Calculated properties

HSE03 run on Pb6S5 (C2/m), (110) surface, 11.8 Å film (remark: doubtful: it includes the strain energy of another functional's geometry) finished: surface formation energy = 0.23 J m⁻²
PET-MAD-S 1.6+D3(BJ) (machine-learned potential) run on NbPo₂H (R3m), sheet, 3 layers finished: cleavage energy Ecl = 0.28 J m⁻²
HSE06 run on LuWO4 (P2/c), Ta substituting for W, 1 in 4 finished: D(E) averaged from about 0.4 eV below to about 0.4 eV above EF = 0.170 states/eV per atom
optB86b-vdW run on Zr4AuAg (P4/mmm), (101) surface, 12.5 Å film finished: D(E) averaged from about 0.2 eV below to about 0.2 eV above EF = 0.904 states/eV per atom
r²SCAN run on Hf₄FePt (P4/mcc), osmium incorporated on the iron sublattice (Os_Fe), 1 in 4 finished: cell parameter a = 6.402 angstrom, c = 5.639 angstrom, mean dopant–neighbour distance over the 10 closest atoms = 2.740 angstrom, ΔV/V (per-atom volumes) = 1.429 %
rVV10 run on 2H-molybdenum(IV) telluride, lanthanum incorporated on the molybdenum sublattice (La_Mo), 1 in 8 (remark: doubtful: the moment doesn't fit the electron count, so bands are partly filled on this k-mesh) finished: M_tot per cell = 1.253 μB, highest spin moment of any atom = 0.269 μB
r²SCAN run on In₃GaAl₂As₂Sb₄ (P1) finished: effective mass of electrons = 0.05 m_e
HSEsol run on AlSCl, neutral chlorine-on-sulfur antisite defect (Cl_S) in a sheet, 36-atom cell (remark: doubtful) finished: M_tot per cell = 1 μB
HSE03 run on TlIn4I5 (Immm), (100) surface, 9.6 Å film finished: electron affinity = 2.73 eV
r²SCAN run on Ti4Ir3 (P-1), (001) surface, 11.7 Å film finished: mean NN distance = 2.565 angstrom, film thickness (nucleus to nucleus) = 10.71 angstrom, shortest nearest-neighbor distance = 2.462 angstrom
HSE06 run on SrAg₃Ga₂ (C2/m), (110) facet, 4.1 Å film finished: work function Φ = 3.59 eV
HISS run on HfTi₅N₄O₆ (Cm), silicon incorporated on the nitrogen sublattice (Si_N) (site 1 of 4), 1 in 12 (remark: doubtful) finished: calculated largest gap near EF = 1.708 eV
r²SCAN run on Zn₄TeSSe₂ (Pm) finished: calculated band-gap energy = 1.24 eV
BLYP run on InAlSe₃, neutral vacancy on the selenium sublattice (V_Se) (next to 1 Al) in a sheet, 45-atom cell (remark: doubtful) finished: electron affinity = 4.45 eV
HISS run on SrMgBiI (R3̄m) finished: calculated direct gap Eg,dir = 2.282 eV
PBEsol run on ordered Cd₀.₇₅Hg₀.₂₅Te (Amm2), gallium incorporated on the mercury sublattice (Ga_Hg), 1 in 4 (remark: doubtful) finished: substitutional energy = 0.10 eV
PBEsol run on SnBi₂As₂S₇ (Cm) finished: average volume per atom = 22.3 Å³ per atom
HSE06 run on CrIrNi (P2₁/m), (010) facet, 6.2 Å film finished: calculated band-gap energy = 0.00 eV
PBEsol+DMFT run on Ba₂CaRuO₆ (Fm3̄m) (remark: not the ground state) finished: largest lasting magnetic moment of any d shell in the paramagnetic regime = 1.403 μB, max. instantaneous d moment = 2.088 μB, mass enhancement m*/m = 2.179
MN15 run on LuBiO₃ (Pnma), titanium incorporated on the bismuth sublattice (Ti_Bi), 25% Ti finished: calculated energy separation between the highest filled and lowest empty states = 3.498 eV, M_tot per cell = 1 μB, highest spin moment of any atom = 0.429 μB
MACE-MPA-0 (machine-learned potential) run on V2AlN (R-3m), neutral V-on-Al antisite, 28-atom cell, from the pure elements finished: formation enthalpy = 0.05 eV
DD-r2SCANH run on Na₃MoO₃F₃ (R3), neutral vacancy on the sodium sublattice (V_Na) (site 3 of 3), 30-atom cell (remark: doubtful: the result may owe much to the strain of another method's geometry) finished: calculated largest gap near EF = 3.006 eV, calculated energy separation between the highest filled and lowest empty states = 2.093 eV
r²SCAN run on Fe3Pt2, (001) film, about 9 Å thick ({100} on the underlying cubic axes) finished: magnetic moment per atom = 2.00 Bohr magnetons per atom
r2SCAN+rVV10 run on Zr₂ScIr₆Co₃ (C2/m) finished: average volume per atom = 14.8 Å³ per atom